{"formula": "InGaZnO4 (amorphous, quench rate = 3 K/ps)", "case": "O atom (bonded to 3 In and 1 Ga; 3.81 Å from the defect) at an O vacancy holding one H (charge -1; as H on metal; the missing O was bonded to 3 Ga; nearest metals Ga at 1.9 Å, Ga at 2.4 Å, Ga at 2.5 Å, Ga at 2.7 Å and Zn at 3.4 Å)", "xc": "LAK on r2SCAN geometries", "remark": "such values missed their lab check; a learned potential made the glass; it may ionize in a larger cell; metals trap two of the electrons, and in HSE06 such forms are almost never as stable as charge +1; the sign means little, as η is near 1", "quadrupole coupling C_Q of ¹⁷O [MHz]": -2.70}
{"formula": "amorphous In-Ga oxide (In:Ga = 1:2)", "case": "O atom (bonded to 1 In and 2 Ga; 3.25 Å from the defect) at an O vacancy (charge +2; the missing O was bonded to 1 In and 2 Ga; nearest metals Ga at 1.7 Å, Ga at 1.9 Å, In at 2.2 Å, In at 3.2 Å and Ga at 3.5 Å)", "xc": "HSE06 on r2SCAN geometries", "remark": "such values missed their lab check; a learned potential made the glass", "quadrupole coupling C_Q of ¹⁷O [MHz]": 6.51}
{"formula": "amorphous InGaZnO_x (In/Ga/Zn molar ratio 4/2/3)", "case": "O atom (bonded to 3 In and 1 Zn; 2.87 Å from the defect) at an O vacancy holding two H (charge +2; as one H on metal and a hydroxyl; the missing O was bonded to 2 In and 2 Ga; nearest metals Ga at 1.8 Å, Ga at 2.2 Å, In at 2.4 Å, In at 2.5 Å and Zn at 3.5 Å)", "xc": "HSE06 on r2SCAN geometries", "remark": "such values missed their lab check; a learned potential made the glass", "quadrupole coupling C_Q of ¹⁷O [MHz]": -2.25}
{"formula": "amorphous In2O3", "case": "O atom (bonded to 4 In at 2.17 to 2.33 Å), defect-free, quenched sample 1", "xc": "HSE06 on r2SCAN geometries", "remark": "such values missed their lab check; a learned potential made the glass", "quadrupole coupling C_Q of ¹⁷O [MHz]": 2.56}
{"formula": "amorphous In-Ga-Zn oxide (In:Ga:Zn = 2:1:2)", "case": "O atom (bonded to 1 In and 2 Zn; to 1 In, 1 Ga and 2 Zn without the defect; 3.90 Å from the defect) at an O vacancy (charge +2; the missing O was bonded to 2 In and 1 Zn; nearest metals In at 2.1 Å, In at 2.4 Å, Zn at 2.7 Å, Ga at 3.1 Å and Zn at 3.4 Å)", "xc": "HSE06 on r2SCAN geometries", "remark": "such values missed their lab check; a learned potential made the glass", "quadrupole coupling C_Q of ¹⁷O [MHz]": 3.34}
{"formula": "amorphous gallium-zinc oxide (2:1 Ga:Zn)", "case": "O atom (bonded to 3 Ga at 1.85 to 1.91 Å), defect-free, quenched sample 2", "xc": "r2SCAN with semicore states", "remark": "such values missed their lab check; a learned potential made the glass", "quadrupole coupling C_Q of ¹⁷O [MHz]": 6.17}
{"formula": "amorphous indium-gallium oxide (1:5 In:Ga)", "case": "O atom (bonded to 3 Ga at 1.85 to 1.92 Å), defect-free, quenched sample 2", "xc": "LAK on r2SCAN geometries", "remark": "such values missed their lab check; a learned potential made the glass", "quadrupole coupling C_Q of ¹⁷O [MHz]": 3.79}
{"formula": "amorphous-phase Ga2O3", "case": "O atom (bonded to 3 Ga; 2.53 Å from the defect) at interstitial H (charge +1; as a hydroxyl; nearest metals Ga at 2.3 Å, Ga at 2.3 Å, Ga at 2.8 Å, Ga at 2.8 Å and Ga at 3.2 Å)", "xc": "r²SCAN", "remark": "such values missed their lab check; a learned potential made the glass", "quadrupole coupling C_Q of ¹⁷O [MHz]": 6.68, "field-gradient asymmetry η": 0.23}
{"formula": "amorphous InGaZnO_x (In/Ga/Zn molar ratio 2/2/1)", "case": "O atom (bonded to 2 In and 2 Zn at 1.96 to 2.24 Å), defect-free, quenched sample 8", "xc": "HSE06 on r2SCAN geometries", "remark": "such values missed their lab check; a learned potential made the glass", "quadrupole coupling C_Q of ¹⁷O [MHz]": 2.95}
{"formula": "amorphous indium-gallium oxide (1:1 In:Ga)", "case": "O atom (bonded to 3 In and 1 Ga; 3.67 Å from the defect) at interstitial H (charge -1; as H on metal; nearest metals In at 1.9 Å, In at 2.3 Å, In at 2.7 Å, In at 3.2 Å and Ga at 3.4 Å)", "xc": "r²SCAN", "remark": "such values missed their lab check; a learned potential made the glass; usually not the lowest form at this charge", "quadrupole coupling C_Q of ¹⁷O [MHz]": 2.92, "field-gradient asymmetry η": 0.74}
{"formula": "amorphous In-Ga-Zn oxide (In:Ga:Zn = 1:2:1)", "case": "O atom (bonded to 2 Ga and 1 Zn; 2.87 Å from the defect) at an O vacancy (charge +2; the missing O was bonded to 2 In and 1 Ga; nearest metals Ga at 2.0 Å, In at 2.0 Å, In at 2.9 Å, In at 3.4 Å and Ga at 3.5 Å)", "xc": "LAK on r2SCAN geometries", "remark": "such values missed their lab check; a learned potential made the glass; includes a lasting rearrangement of the glass", "quadrupole coupling C_Q of ¹⁷O [MHz]": 4.69}
{"formula": "amorphous InGaZnO_x (In/Ga/Zn molar ratio 5/1/6)", "case": "O atom (bonded to 2 In and 2 Zn at 2.01 to 2.29 Å), defect-free, quenched sample 3", "xc": "r²SCAN", "remark": "such values missed their lab check; a learned potential made the glass", "quadrupole coupling C_Q of ¹⁷O [MHz]": -3.23, "field-gradient asymmetry η": 0.67}